Calculated properties

Within r²SCAN on r²SCAN+rVV10 geometries, a surface Mo atom (bonded to 10 Mo, and to 2 C of the adsorbate; 0.1 Å above the adsorbate-free surface's top heavy atom) beside reacted hexafluorobutadiene (split into C4F4 (on Mo) and 2 × F (on Mo)) on clean Mo(110) surface (coverage = 0.89/nm2) (remark: other products may be lower) is found to have a Bader charge of Mo (ground state) of 0.30 e and a Bader charge of Mo (with the core hole, counting its charge) of -0.17 e.